Simulation summary

Task: estimate the transition-state theory on HSE06-D3(BJ)//r2SCAN+rVV10 (no better than guessing on published processes) result for the initial uptake of (ethylcyclopentadienyl)(pyrrolyl)ruthenium with no inhibitor on amorphous Si$_3$N$_4$ (4.3 NH$_2$ and 4.3 NH per nm²) relative to amorphous SiO$_2$ (4.1 OH per nm²) (precursor at 10 Pa) (remark: r2SCAN+rVV10 missed its lab check on sticking probabilities; first steps on ideal surfaces, not a film's selectivity; one patch of a glass that a learned potential made; the slab has a lower form; this approach missed its lab check on selectivity; uptake on SiO2 is rough).
Answer: log10 of the uptake rate on Si3N4 over that on SiO2 (350 °C) -7.4